We ran r2SCAN meta-GGA on SnPb4Se5S (C2/m) (remark: doubtful: the cell and its end members may not have kept one structure) and found that its enthalpy of mixing ΔH_mix from the C2/m end members Sn5Se5S and Pb5Se5S is -14.01 meV per atom.